## intermetallic MoPtAgAl in F-43m, no. 216
PET-OMat-S (machine-learned potential) results
ΔE_f: 0.02 eV/atom

## Mn8Cr in I4/mmm
DFT (PBEsol) results
cell volume per atom: 10.6 Å3/atom

## intermetallic Ti2RuNi2Ag5 in P4/mmm, no. 123
HSE06 hybrid DFT results
magnetic moment per atom: 0.66 μ_B/atom

## copper indium sulfide CuIn2S4 in P63mc, no. 186
rev-vdW-DF2 results
ρ: 4.473 g/cm3
mean NN distance: 2.422 angstrom
unit-cell parameter a: 3.834 angstrom
cell length c: 24.58 angstrom
⟨d⟩ from the Cu site to its 4 NNs: 2.312 angstrom

## holmium cesium selenide HoCsSe2 in R-3m, no. 166
DFT (PBEsol) results
cell volume per atom: 31.2 Å3/atom

## Ge1 S7 Se3 Ti4 in P3m1, no. 156, on the lattice of GeSn4S7Se3
r2SCAN meta-GGA results
remark: doubtful: the gap is so narrow that the bands may be crossed or inverted
calculated E_g: 0.10 eV

## Ga2 In5 P1 Sb6 in R3m, no. 160, +2% biaxial strain in the (0001) plane
DFT (PBEsol) results
ΔE vs. the undeformed cell: 7.127 meV per atom
average in-plane stress (tensile positive): 1.786 GPa

## intermetallic ZrAu3 in Pmmn, no. 59
DFT (PBEsol) results
electronic DOS in a window of about ±0.2 eV centered on the Fermi energy: 0.491 states/eV per atom

## intermetallic CoPd4In in Cmmm, no. 65
PET-OMat-S (machine-learned potential) results
lowest optical phonon frequency at Γ (imaginary shown as negative): 112.5 cm⁻¹

## Bi1 S2 Sb3 Se2 Te2 in Pm, no. 6, -2.4% uniaxial strain along [100]
HSE06+D3 results
cell volume per atom: 28.7 Å3/atom

## lanthanum iron aluminum oxide La2FeAlO6 in P4/mmm, no. 123
HISS results
maximum atom-resolved spin moment: 4.189 μB

## Bi2Se3 in P31c, +1% biaxial strain in the (10-10) plane
DFT (PBEsol) results
calculated smallest direct gap: 0.260 eV
expt.: unstrained Bi2Se3 (tetradymite, R-3m): band gap = 0.27 eV (298 K)

## intermetallic Hf4MoGa in P4/mcc, no. 124
DFT-LDA results
remark: doubtful: it includes the strain energy of another functional's geometry
ΔE_f: -0.14 eV/atom

## intermetallic MnRu3Co2 in Amm2, no. 38
r2SCAN meta-GGA results
unit-cell parameter a: 4.086 angstrom
unit cell dimension b: 2.615 angstrom
cell length c: 13.43 angstrom
ρ: 11.02 g/cm3
mean NN distance: 2.511 angstrom

## As2 Cu3 Na3 S6 Se2 in P1, no. 1
HLE16 results
conduction-band effective mass: 0.69 m_e

## YSc2Au3 in P4/mmm
rev-vdW-DF2 results
reflectance R at λ = 589 nm: 38.67 %
real part of the complex refractive index at 589 nm: 1.580
absorption index k at 589 nm: 1.910
real part of the complex refractive index at 193 nm: 1.427
absorption index k at 193 nm: 2.392

## intermetallic TaRh2Co in Ama2, no. 40, on the lattice of WRh2Co
AM05 results
calculated E_g: 0.00 eV

## Al1 Ge1 Mn2 Pt2 Ti2 in P-4m2, no. 115
PET-OMat-S (machine-learned potential) results
remark: without LO-TO splitting
top zone-centre optical mode: 364 cm⁻¹

## cobalt palladium platinum telluride CoPd2PtTe6 in R-3, no. 148
HSE12s results
cell volume per atom: 22.9 Å3/atom

## barium zirconium titanium oxide BaZrTi2O7 in C2, no. 5
revTPSS results
ΔE_f: -3.08 eV/atom

## ZnSiSbAs in I212121
PET-MAD-S 1.6 (machine-learned potential) results
cell volume per atom: 24.4 Å3/atom

## anti-La2O3-type Mg3N2, -1.5% biaxial strain in the (11-20) plane
r2SCAN meta-GGA results
cell volume per atom: 11.2 Å3/atom

## Cu3 S1 Se1 Tl2 in R3m, no. 160
BLYP results
electronic DOS in a window of about ±0.2 eV centered on the Fermi energy: 0.242 states/eV per atom

## VCo4Ga3 in Cmcm, at 10 GPa
r2SCAN meta-GGA results
magnetic moment per atom: 0.26 μ_B/atom

## calcium iron nickel silicide CaFeNiSi2 in I-4m2, no. 119, -1% biaxial strain in the (001) plane
WC results
ΔE vs. the undeformed cell: 2.409 meV per atom
average in-plane stress (tensile positive): -2.570 GPa

## In2 O4 Si1 Zn1 in C2/m, no. 12, +1.5% biaxial strain in the (001) plane
r2SCAN meta-GGA results
electronic DOS in a window of about ±0.2 eV centered on the Fermi energy: 0.021 states/eV per atom
ΔE vs. the undeformed cell: 5.493 meV per atom
average in-plane stress (tensile positive): 5.009 GPa

## Cd2PbSiSb4 in I-42m
DFT (PBEsol) results
cell volume per atom: 32.8 Å3/atom

## sodium manganese tin selenide Na2MnSnSe4 in I-4, no. 82, +1.2% uniaxial strain along [001]
HSE06 hybrid DFT results
calculated E_g: 2.21 eV

## Re3Ge in I4/mmm
LDA (VWN) results
electronic DOS in a window of about ±0.2 eV centered on the Fermi energy: 1.157 states/eV per atom
average band velocity magnitude at E_F: 3.962 10⁵ m/s

## Pb3CdBi in P21/m
r2SCAN meta-GGA results
electronic DOS in a window of about ±0.2 eV centered on the Fermi energy: 0.432 states/eV per atom

## As2 Bi1 Li12 P1 in Imm2, no. 44, -1.2% uniaxial strain along [010]
PBEsol+D3(BJ) results
remark: doubtful: the gap is so narrow that the bands may be inverted
conduction-band effective mass: 0.28 m_e

## sodium beryllium arsenide NaBe4As3 in P4/mmm, no. 123
HSE06 hybrid DFT results
conduction-band effective mass: 0.40 m_e